Calculated properties

Formula & Symmetry & System & Functional & Remark & Result \\
\hline
BaF$_{2}$ (barium fluoride) & Fm-3m & fluorite structure, (001)[110] shear, other stress components relaxed & r2SCAN & this method missed its lab check; in r2SCAN an instability sets in before the peak & theoretical strength in shear τ$_{th}$ (first local maximum of the Cauchy stress) 5.08 GPa; τ$_{ideal}$/G 0.193 \\
AlN (aluminum nitride) & P6$_{3}$mc & ordered Bi-for-N substitution (1 per 8 N sites), wurtzite phase, neutral Al$_{8}$N$_{7}$Bi cell with P3m1 symmetry, sheared on the (10-10) plane in the [-12-10] direction, all other stresses relaxed to zero & r2SCAN & not checked against measurements; earlier instabilities weren't tested & theoretical strength in shear τ$_{th}$ (first local maximum of the Cauchy stress) 8.86 GPa; shear strain (engineering) at peak stress 14 %; relative change in theoretical shear strength compared with the undoped material -55.5 % \\
InP (indium phosphide) & F-43m & ordered Bi-for-P substitution (1 per 8 P sites), neutral In$_{8}$P$_{7}$Bi supercell, space group F-43m, (111)[11-2] shear, all other stress components relaxed & r2SCAN & not checked against measurements; earlier instabilities weren't tested & theoretical strength in shear τ$_{th}$ (first local maximum of the Cauchy stress) 3.47 GPa; shear strain (engineering) at peak stress 26.2 %; relative change in theoretical shear strength compared with the undoped material -27.1 % \\
SiC (silicon carbide) & P6$_{3}$mc & B4 structure, fully relaxed (pure) shear in the (0001)[1-100] system & PBEsol & the same calculation in r2SCAN missed its lab check & theoretical strength in shear τ$_{th}$ (first local maximum of the Cauchy stress) 31.8 GPa \\
PtSi & Pnma & MnP-type structure, axes b < a < c, in shear on (010) along [001], other stresses relaxed & RPBE & the same calculation in r2SCAN missed its lab check; in r2SCAN the structure is unstable, or nearly so, even before it's strained; earlier instabilities weren't tested & theoretical strength in shear τ$_{th}$ (first local maximum of the Cauchy stress) 8.39 GPa \\
W (tungsten) & Pm-3n & A15 crystal, shear plane (001), shear direction [010], cell otherwise free to relax & r2SCAN & this method missed its lab check & theoretical strength in shear τ$_{th}$ (first local maximum of the Cauchy stress) 23.8 GPa; τ$_{ideal}$/G 0.220 \\
Ni$_{3}$Sn$_{4}$ & C2/m & Ni3Sn4-type structure, axes b < c < a, β = 105°, in shear on (001) along [010], other stresses relaxed & RPBE & the same calculation in r2SCAN missed its lab check & theoretical strength in shear τ$_{th}$ (first local maximum of the Cauchy stress) 7.29 GPa \\
BN (boron nitride) & P6$_{3}$/mmc & layered hexagonal form, shear on (0001) in [1-100], remaining stress components zero & r²SCAN+rVV10 & this method missed its lab check & theoretical strength in shear τ$_{th}$ (first local maximum of the Cauchy stress) 0.36 GPa; τ$_{ideal}$/G 0.057 \\
Si$_{3}$N$_{4}$ (silicon nitride) & P31c & α-Si$_{3}$N$_{4}$-type, shear system (0001)[-12-10], remaining stresses relaxed to zero & RPBE & the same calculation in r2SCAN missed its lab check; the indices depend on the axes' setting, which may be turned 180° about c from the usual one; the crystal gives way abruptly & theoretical strength in shear τ$_{th}$ (first local maximum of the Cauchy stress) 32.7 GPa \\
Hf (hafnium) & P6$_{3}$/mmc & shear plane (0001), shear direction [2-1-10], remaining stresses zero & RPBE & the same calculation in r2SCAN missed its lab check & theoretical strength in shear τ$_{th}$ (first local maximum of the Cauchy stress) 5.92 GPa \\
Ru (ruthenium) & Fm-3m & shear plane (001), shear direction [100], remaining stresses zero & PBEsol & the same calculation in r2SCAN missed its lab check; in r2SCAN an instability sets in before the peak & theoretical strength in shear τ$_{th}$ (first local maximum of the Cauchy stress) 39.4 GPa \\
GaSb & F-43m & in shear on (110) along [1-10], other stresses relaxed & RPBE & the same calculation in r2SCAN missed its lab check & theoretical strength in shear τ$_{th}$ (first local maximum of the Cauchy stress) 3.79 GPa \\
GaN (gallium nitride) & P6$_{3}$mc & ordered In-for-Ga substitution (1 per 4 Ga sites), wurtzite-type, uncharged Ga$_{3}$InN$_{4}$ cell with P3m1 symmetry, In ordered into full (0001) monolayers, shear plane (10-10), shear direction [-12-10], stress-free in all other components & r2SCAN & not checked against measurements; earlier instabilities weren't tested & theoretical strength in shear τ$_{th}$ (first local maximum of the Cauchy stress) 15.8 GPa; shear strain (engineering) at peak stress 28 %; relative change in theoretical shear strength compared with the undoped material -23.4 % \\
AlMo$_{3}$ & Pm-3n & Cr$_{3}$Si-type, (001)[010] shear, other stress components relaxed & RPBE & the same calculation in r2SCAN missed its lab check & theoretical strength in shear τ$_{th}$ (first local maximum of the Cauchy stress) 21.4 GPa \\
Ag$_{3}$Sn & Pmmn & D0a, cell axes b < c < a, (010) plane sheared toward [001], stress-free in all other components & r2SCAN & this method missed its lab check & theoretical strength in shear τ$_{th}$ (first local maximum of the Cauchy stress) 2.20 GPa; τ$_{ideal}$/G 0.072 \\
GaP & F-43m & in shear on (111) along [-1-12], other stresses relaxed & HSE06 on r²SCAN geometries & the same calculation in r2SCAN missed its lab check & ideal shear strength (estimated at the r2SCAN peak strain) 14.2 GPa \\
WS$_{2}$ (tungsten disulfide) & P6$_{3}$/mmc & 2H phase, sheared along [2-1-10] on (0001), remaining stresses zero & rev-vdW-DF2 & the same calculation in r2SCAN+rVV10 missed its lab check & theoretical strength in shear τ$_{th}$ (first local maximum of the Cauchy stress) 0.69 GPa \\
Si2N2O & Cmc21 & sinoite structure, axes c < b < a, in shear on (001) along [110], other stresses relaxed & RPBE & the same calculation in r2SCAN missed its lab check & theoretical strength in shear τ$_{th}$ (first local maximum of the Cauchy stress) 17.9 GPa \\
InSb (indium antimonide) & F-43m & shear plane (111), shear direction [1-10], remaining stresses zero & r2SCAN & this method missed its lab check & theoretical strength in shear τ$_{th}$ (first local maximum of the Cauchy stress) 3.24 GPa; τ$_{ideal}$/G 0.182 \\
AlCTi$_{2}$ & P6$_{3}$/mmc & MAX phase, shear system (0001)[1-100], all other stress components held at zero & PBEsol & the same calculation in r2SCAN missed its lab check & theoretical strength in shear τ$_{th}$ (first local maximum of the Cauchy stress) 9.34 GPa \\
CdS (cadmium sulfide) & P6$_{3}$mc & B4 structure, fully relaxed (pure) shear in the (0001)[1-100] system & HSE06 on r²SCAN geometries & the same calculation in r2SCAN missed its lab check & ideal shear strength (estimated at the r2SCAN peak strain) 3.33 GPa \\